Task: estimate the r2SCAN+rVV10 result for a van der Waals heterobilayer of ZnCl$_2$ (CdI$_2$ structure) on PtS$_2$, antiparallel, in AbC BaC stacking (stacking order: bottom → top, anions: uppercase, in-plane lattices: strained to match) (remark: not checked against measurements).
Answer: calculated bandgap 2.01 eV

Q: What does r2SCAN give for Zn-Ge co-doped h-BN-like AlN (16.7% Zn, 16.7% Ge of cation sites), constrained to be planar (zero pressure, one Al$_{32}$Zn$_8$Ge$_8$N$_{48}$ SQS) (remark: the same calculation in HSE06 missed its lab check)?
A: The calculated bandgap (counting any defect levels) is 1.55 eV.

Q: What does HSE06 on r2SCAN+rVV10 geometries give for polar orthorhombic (Pca21) HfO$_2$ with Sr on 3.12% of the cation sites and Nb on 6.25% of the cation sites (zero stress, single Hf$_{29}$Nb$_2$SrO$_{64}$ SQS, lowest-energy unconstrained switching path found, 32 f.u. reversed)?
A: The calculated bandgap (at the transition state) is 4.62 eV.

Task: estimate the HSE06 on r2SCAN+rVV10 geometries result for monoclinic P21/c Hf$_{0.5}$Zr$_{0.5}$O$_2$ co-doped with Al (6.25%) and W (3.12%) on the cation sublattice (zero pressure, one Zr$_{15}$Hf$_{14}$Al$_2$WO$_{64}$ SQS) (remark: not checked against measurements).
Answer: calculated bandgap (counting any defect levels) 3.87 eV

Task: estimate the PBEsol result for Y-doped tetragonal (P42/nmc) Hf$_{0.5}$Zr$_{0.5}$O$_2$ with Y on 12.5% of cation sites and compensating vacancies on 3.12% of O sites (in-plane lattice fixed to the polar phase's (001) plane at +2% biaxial strain, most stable orientation of this phase, one Hf$_{14}$Zr$_{14}$Y$_4$O$_{62}$ special quasirandom structure) (remark: not checked against measurements; the tetragonal cell is distorted, and is tetragonal only on average).
Answer: calculated bandgap (counting any defect levels) 3.91 eV

Q: What does rev-vdW-DF2 with spin-orbit coupling give for a PtS$_2$/CuGaP$_2$Se$_6$ heterostructure (monolayer on polar monolayer) ((√3×√3)R30° on (1×1), polar layer strained to fit, with PtS$_2$ on its Cu-free face and its dipole pointing away from that face) (remark: not checked against measurements; the polarity is only the starting one, as the polar layer doesn't keep both)?
A: The calculated bandgap is 0.60 eV.

Task: estimate the HSE06 on r2SCAN+rVV10 geometries result for Sc-doped tetragonal (P42/nmc) ZrO$_2$ with Sc on 12.5% of cation sites and compensating vacancies on 3.12% of O sites (in-plane lattice fixed to the polar phase's (111) plane at +2% biaxial strain, most stable orientation of this phase, one Zr$_{28}$Sc$_4$O$_{62}$ special quasirandom structure) (remark: not checked against measurements; the tetragonal cell is distorted, and is tetragonal only on average).
Answer: calculated bandgap (counting any defect levels) 5.56 eV

Task: estimate the HSE06 on r2SCAN+rVV10 geometries result for wurtzite Al0.75Sc0.25N with Zn on 8.33% of the cation sites and Zr on 8.33% of the cation sites (stress-free, one quasi-random Al28Sc12Zr4Zn4N48 cell, lowest unconstrained path found for polarization reversal in 48 formula units).
Answer: calculated bandgap (at the transition state) 2.79 eV

Task: estimate the DD-PBE0 on r2SCAN+rVV10 geometries result for perovskite SrHfO3 with 1 Zn for Hf and 2 La for Sr in 8 formula units (lowest arrangement found, stress-free, space group P1) (remark: not checked against measurements).
Answer: calculated bandgap 5.58 eV

Q: What does LDA give for a bilayer of MoSiGeN4 (N-Si-N-Mo-N-Ge-N from the bottom) on WSi2N4 in AbBcBbA CaAbAaC stacking (stacking order: bottom → top, anions: uppercase, in-plane lattices: strained to match) (remark: not checked against measurements)?
A: The calculated bandgap is 1.45 eV.

Q: What does HSE06 on r2SCAN+rVV10 geometries give for wurtzite AlN with oxygen substituted on 6.25% of anion sites and a compensating cation-vacancy concentration of 2.08% of cation sites ((0001) film at +3% biaxial strain, Al47N45O3 cell, lowest unconstrained path found for polarization reversal in 48 formula units)?
A: The calculated bandgap (at the transition state) is 4.57 eV.

Task: estimate the HSE06 on r2SCAN+rVV10 geometries result for perovskite-type SrHfO$_3$ with 2 Sr replaced by K and 1 O removed, per 8 formula units (most stable of the arrangements considered, mechanically free, symmetry Pm) (remark: not checked against measurements).
Answer: calculated bandgap 4.20 eV